Computed values

CuVN2 (R-3m)
functional: PBEsol
lowest Γ-point phonon frequency excluding acoustic modes (imaginary reported as negative): -281.6 cm⁻¹